WRu2Si [P4/mmm], (110) surface, 4.0 Å film by HSE => average DOS within approximately ±0.2 eV of the Fermi level 0.826 states/eV per atom
Ti₃TaNb [C2/m, No. 12], (110) slab, film 12.8 angstroms in thickness by HSE => average DOS within approximately ±0.2 eV of the Fermi level 1.016 states/eV per atom
hR24-WB₃, (101̄0) slab, film 7.5 angstroms in thickness by r²SCAN => average DOS within approximately ±0.2 eV of the Fermi level 0.289 states/eV per atom
TiIrPt [P63/mmc] by HSE => average DOS within approximately ±0.2 eV of the Fermi level 0.454 states/eV per atom
Zr3Au3Cu2 [P-62m], (10-10) surface, 11.9 Å film by SOGGA => average DOS within approximately ±0.2 eV of the Fermi level 1.008 states/eV per atom
Ti₃Ru [Cmcm, No. 63] by GGA-PBEsol => average DOS within approximately ±0.2 eV of the Fermi level 1.015 states/eV per atom, Hill-averaged shear modulus GH 59.27 GPa, polycrystalline Young's modulus (Hill) 158.3 GPa, isotropic Poisson ratio (VRH) 0.336, polycrystalline longitudinal sound velocity 5.976 km/s, polycrystalline transverse sound velocity 2.974 km/s
VWGe₄ [P4/mmm, No. 123], (101) slab, film 9.1 angstroms in thickness by GGA-PBEsol => average DOS within approximately ±0.2 eV of the Fermi level 0.627 states/eV per atom
CaIrCoSi2 [I-4m2], (100) surface, 7.9 Å film by LDA => average DOS within approximately ±0.2 eV of the Fermi level 0.516 states/eV per atom
Pt₃Ge₂Si₂ [C2/m, No. 12] by GGA-PBEsol => average DOS within approximately ±0.2 eV of the Fermi level 0.288 states/eV per atom
TiAgAl2 [I-4m2], (100) surface, 9.7 Å film by HSE12 => average DOS within approximately ±0.2 eV of the Fermi level 0.526 states/eV per atom
LaIrAl₂ [R3m, No. 160], (112̄0) slab, film 8.7 angstroms in thickness by GGA-PBEsol => average DOS within approximately ±0.2 eV of the Fermi level 0.542 states/eV per atom
Ba₂Pt, thin film exposing the (112̄0) face, ca. 9 Å thick by GGA-PBEsol => average DOS within approximately ±0.2 eV of the Fermi level 0.619 states/eV per atom